{"formula": "Cu2LaY", "sg": "#225", "xc": "PBEsol", "Drude plasma energy ħω_p averaged over directions [eV]": 4.799, "(ρλ)_avg over directions [10⁻¹⁶ Ω m²]": 11.63, "ν_VRH": 0.323, "speed of sound (longitudinal, polycrystalline) [km s⁻¹]": 3.924, "aggregate shear-wave velocity VS [km s⁻¹]": 2.005, "Debye temperature from elastic wave velocities [K]": 239.6}
{"formula": "Ba2AuAl2", "sg": "R-3m", "xc": "r²SCAN", "Drude plasma energy ħω_p averaged over directions [eV]": 3.200, "ħω_p,ab [eV]": 3.605, "c-axis Drude plasma frequency [eV]": 2.175, "(ρλ)_avg over directions [10⁻¹⁶ Ω m²]": 21.62, "product of resistivity and electron mean free path in the ab plane [10⁻¹⁶ Ω m²]": 17.56, "ρ0λ along c [10⁻¹⁶ Ω m²]": 40.23}
{"formula": "AlCu3", "sg": "#166", "xc": "r²SCAN", "Drude plasma energy ħω_p averaged over directions [eV]": 7.045, "ħω_p,ab [eV]": 6.775, "c-axis Drude plasma frequency [eV]": 7.556, "(ρλ)_avg over directions [10⁻¹⁶ Ω m²]": 9.721, "product of resistivity and electron mean free path in the ab plane [10⁻¹⁶ Ω m²]": 9.852, "ρ0λ along c [10⁻¹⁶ Ω m²]": 9.469}
{"formula": "N2Sc2Zr", "sg": "#166", "xc": "PBEsol", "remark": "doubtful", "Drude plasma energy ħω_p averaged over directions [eV]": 2.652, "c-axis Drude plasma frequency [eV]": 1.789}
{"formula": "AgLaY", "sg": "#63", "case": "fixed MgLaY cell", "xc": "r²SCAN", "remark": "doubtful", "Drude plasma energy ħω_p averaged over directions [eV]": 2.864, "(ρλ)_avg over directions [10⁻¹⁶ Ω m²]": 17.84}
{"formula": "AlLa3O", "sg": "#221", "xc": "PBEsol", "Drude plasma energy ħω_p averaged over directions [eV]": 4.070, "(ρλ)_avg over directions [10⁻¹⁶ Ω m²]": 16.77}
{"formula": "GaLu3N", "sg": "#221", "xc": "PBEsol", "Drude plasma energy ħω_p averaged over directions [eV]": 3.519, "(ρλ)_avg over directions [10⁻¹⁶ Ω m²]": 20.48, "ν_VRH": 0.202, "speed of sound (longitudinal, polycrystalline) [km s⁻¹]": 4.468, "aggregate shear-wave velocity VS [km s⁻¹]": 2.729, "Debye temperature from elastic wave velocities [K]": 337.5}
{"formula": "BaCd5", "sg": "#191", "xc": "r²SCAN", "Drude plasma energy ħω_p averaged over directions [eV]": 5.044, "ħω_p,ab [eV]": 4.700, "c-axis Drude plasma frequency [eV]": 5.670, "(ρλ)_avg over directions [10⁻¹⁶ Ω m²]": 16.28, "product of resistivity and electron mean free path in the ab plane [10⁻¹⁶ Ω m²]": 17.99, "ρ0λ along c [10⁻¹⁶ Ω m²]": 13.69}
{"formula": "Cu4HfPt", "sg": "#216", "xc": "r²SCAN", "remark": "doubtful: two programs disagree under PBEsol", "Drude plasma energy ħω_p averaged over directions [eV]": 2.828, "(ρλ)_avg over directions [10⁻¹⁶ Ω m²]": 28.44}
{"formula": "GaIn2SeTe2", "sg": "#164", "case": "-1.5% (11-20) biaxial strain", "xc": "PBEsol", "Drude plasma energy ħω_p averaged over directions [eV]": 6.382, "(ρλ)_avg over directions [10⁻¹⁶ Ω m²]": 12.05, "strain energy per atom [meV/atom]": 2.890, "mean in-plane stress σ∥ (positive = tensile) [GPa]": -1.233}
{"formula": "CHfZr3", "sg": "#221", "xc": "PBEsol", "Drude plasma energy ħω_p averaged over directions [eV]": 4.125, "(ρλ)_avg over directions [10⁻¹⁶ Ω m²]": 10.27, "ν_VRH": 0.300, "speed of sound (longitudinal, polycrystalline) [km s⁻¹]": 5.247, "aggregate shear-wave velocity VS [km s⁻¹]": 2.803, "Debye temperature from elastic wave velocities [K]": 349.2}
{"formula": "Sn3Zn", "sg": "#139", "xc": "r²SCAN", "Drude plasma energy ħω_p averaged over directions [eV]": 10.21, "ħω_p,ab [eV]": 10.38, "c-axis Drude plasma frequency [eV]": 9.845, "(ρλ)_avg over directions [10⁻¹⁶ Ω m²]": 6.964, "product of resistivity and electron mean free path in the ab plane [10⁻¹⁶ Ω m²]": 6.747, "ρ0λ along c [10⁻¹⁶ Ω m²]": 7.442}
{"formula": "TiZn3Zr2", "sg": "#123", "xc": "r²SCAN", "remark": "doubtful", "Drude plasma energy ħω_p averaged over directions [eV]": 1.827, "ħω_p,ab [eV]": 1.891, "c-axis Drude plasma frequency [eV]": 1.690, "(ρλ)_avg over directions [10⁻¹⁶ Ω m²]": 50.83, "product of resistivity and electron mean free path in the ab plane [10⁻¹⁶ Ω m²]": 47.62, "ρ0λ along c [10⁻¹⁶ Ω m²]": 58.75}
{"formula": "CdSr4", "sg": "#221", "xc": "PBEsol", "Drude plasma energy ħω_p averaged over directions [eV]": 2.531, "(ρλ)_avg over directions [10⁻¹⁶ Ω m²]": 22.51, "ν_VRH": 0.372, "speed of sound (longitudinal, polycrystalline) [km s⁻¹]": 2.640, "aggregate shear-wave velocity VS [km s⁻¹]": 1.192, "Debye temperature from elastic wave velocities [K]": 108.1}
{"formula": "Cd2Ti", "sg": "#191", "xc": "r²SCAN", "remark": "doubtful: the cells may be in different spin or electronic states, so their differences needn't come from the stated change", "Drude plasma energy ħω_p averaged over directions [eV]": 3.911, "ħω_p,ab [eV]": 3.100, "c-axis Drude plasma frequency [eV]": 5.163, "(ρλ)_avg over directions [10⁻¹⁶ Ω m²]": 13.17, "product of resistivity and electron mean free path in the ab plane [10⁻¹⁶ Ω m²]": 16.57, "ρ0λ along c [10⁻¹⁶ Ω m²]": 9.343}
{"formula": "Sr2Pd", "sg": "I4/mmm", "xc": "r²SCAN", "Drude plasma energy ħω_p averaged over directions [eV]": 3.223, "ħω_p,ab [eV]": 2.961, "c-axis Drude plasma frequency [eV]": 3.692, "(ρλ)_avg over directions [10⁻¹⁶ Ω m²]": 25.91, "product of resistivity and electron mean free path in the ab plane [10⁻¹⁶ Ω m²]": 28.36, "ρ0λ along c [10⁻¹⁶ Ω m²]": 22.09}
{"formula": "GeNiSb", "sg": "#166", "xc": "PBEsol", "Drude plasma energy ħω_p averaged over directions [eV]": 5.265, "ħω_p,ab [eV]": 5.516, "c-axis Drude plasma frequency [eV]": 4.723, "(ρλ)_avg over directions [10⁻¹⁶ Ω m²]": 14.73, "product of resistivity and electron mean free path in the ab plane [10⁻¹⁶ Ω m²]": 13.03, "ρ0λ along c [10⁻¹⁶ Ω m²]": 19.92}
{"formula": "SrCd2SnSi", "sg": "I4mm", "xc": "PBEsol", "Drude plasma energy ħω_p averaged over directions [eV]": 4.195, "ħω_p,ab [eV]": 4.173, "c-axis Drude plasma frequency [eV]": 4.236, "(ρλ)_avg over directions [10⁻¹⁶ Ω m²]": 18.85, "product of resistivity and electron mean free path in the ab plane [10⁻¹⁶ Ω m²]": 20.16, "ρ0λ along c [10⁻¹⁶ Ω m²]": 16.68}
{"formula": "Zr3TiO", "sg": "Pm-3m", "xc": "PBEsol", "Drude plasma energy ħω_p averaged over directions [eV]": 4.421, "(ρλ)_avg over directions [10⁻¹⁶ Ω m²]": 10.35, "ν_VRH": 0.281, "speed of sound (longitudinal, polycrystalline) [km s⁻¹]": 6.120, "aggregate shear-wave velocity VS [km s⁻¹]": 3.375, "Debye temperature from elastic wave velocities [K]": 432.3}
{"formula": "Nb2Pd", "sg": "#140", "xc": "PBEsol", "Drude plasma energy ħω_p averaged over directions [eV]": 3.705, "ħω_p,ab [eV]": 3.561, "c-axis Drude plasma frequency [eV]": 3.977, "(ρλ)_avg over directions [10⁻¹⁶ Ω m²]": 10.15, "product of resistivity and electron mean free path in the ab plane [10⁻¹⁶ Ω m²]": 10.87, "ρ0λ along c [10⁻¹⁶ Ω m²]": 8.950}
{"formula": "Ga2NP", "sg": "#156", "xc": "PBEsol", "Drude plasma energy ħω_p averaged over directions [eV]": 1.783, "ħω_p,ab [eV]": 1.951, "c-axis Drude plasma frequency [eV]": 1.389, "(ρλ)_avg over directions [10⁻¹⁶ Ω m²]": 74.04, "product of resistivity and electron mean free path in the ab plane [10⁻¹⁶ Ω m²]": 57.74, "ρ0λ along c [10⁻¹⁶ Ω m²]": 170.0}
{"formula": "AgCu4La", "sg": "#216", "xc": "PBEsol", "Drude plasma energy ħω_p averaged over directions [eV]": 3.541, "(ρλ)_avg over directions [10⁻¹⁶ Ω m²]": 18.48, "ν_VRH": 0.348, "speed of sound (longitudinal, polycrystalline) [km s⁻¹]": 4.272, "aggregate shear-wave velocity VS [km s⁻¹]": 2.062, "Debye temperature from elastic wave velocities [K]": 277.0}
{"formula": "BaLaMg4", "sg": "#216", "xc": "PBEsol", "Drude plasma energy ħω_p averaged over directions [eV]": 2.988, "(ρλ)_avg over directions [10⁻¹⁶ Ω m²]": 19.87, "ν_VRH": 0.275, "speed of sound (longitudinal, polycrystalline) [km s⁻¹]": 3.824, "aggregate shear-wave velocity VS [km s⁻¹]": 2.131, "Debye temperature from elastic wave velocities [K]": 228.2}
{"formula": "BaSr2Mg", "sg": "Fm-3m", "xc": "r²SCAN", "Drude plasma energy ħω_p averaged over directions [eV]": 2.250, "(ρλ)_avg over directions [10⁻¹⁶ Ω m²]": 44.96}